DFT results

| crystal | space group | system | method | result |
|---|---|---|---|---|
| La3FeO6 | Cmc21 | N replacing O (site 3 of 4), 8.33% N substitution | PBEsol | cell parameter a 9.356 angstrom; cell parameter along the b axis 11.70 angstrom; c-axis length 5.650 angstrom; average nearest-neighbor distance at the doped site 1.735 angstrom; relative change in volume per atom 0.285 % |
| Ge2N2O | Cm | - | HSE06 | cell parameter a 5.789 angstrom; cell parameter along the b axis 9.354 angstrom; c-axis length 5.132 angstrom |
| ZrMoCN | P3 | Sn replacing Zr (3-fold site), site fraction 1/9 | r2SCAN | cell parameter a 5.361 angstrom; c-axis length 5.902 angstrom; mean dopant-site bond length (CN = 3) 2.202 angstrom; relative change in volume per atom 0.399 % |
| ordered Cs2.5K0.5Bi | P-6m2 | - | r2SCAN | cell parameter a 6.574 angstrom; c-axis length 12.05 angstrom |
| Rb2SrCdAs2 | P-4m2 | Ga substituting for Cd, 1 in 4 | r2SCAN | cell parameter a 4.970 angstrom; c-axis length 8.207 angstrom; mean dopant-site bond length (CN = 4) 2.922 angstrom; relative change in volume per atom 0.367 % |
| normal spinel MgAl2O4 | - | Y replacing Mg, site fraction 1/8 | PBEsol | cell parameter a 8.186 angstrom; mean dopant-site bond length (CN = 4) 2.081 angstrom; relative change in volume per atom 2.983 % |
| Mg3Al13 | Amm2 | - | r2SCAN | cell parameter a 8.161 angstrom; cell parameter along the b axis 8.174 angstrom; c-axis length 8.149 angstrom |
| Y2Pd6P3 | P31m | - | r2SCAN | cell parameter a 7.240 angstrom; c-axis length 4.131 angstrom |
| RbNaPtAs2 | Cmcm | Se substituting for As, 1 in 16 | r2SCAN | cell parameter a 6.765 angstrom; cell parameter along the b axis 12.84 angstrom; c-axis length 5.881 angstrom; relative change in volume per atom -1.427 % |
| NbAu2 | P6/mmm | Hf replacing Nb, site fraction 1/9 | r2SCAN | cell parameter a 4.667 angstrom; c-axis length 2.753 angstrom; mean dopant-site bond length (CN = 14) 3.005 angstrom; relative change in volume per atom 0.600 % |
| RuCo5 | P-3m1 | - | r2SCAN | cell parameter a 2.547 angstrom; c-axis length 24.23 angstrom |
| CdZn5S4Se2 | Pm | Br replacing Se (site 1 of 2), site fraction 1/4 | r2SCAN | cell parameter a 6.891 angstrom; cell parameter along the b axis 3.948 angstrom; c-axis length 9.768 angstrom; mean dopant-site bond length (CN = 4) 2.702 angstrom; relative change in volume per atom 2.997 % |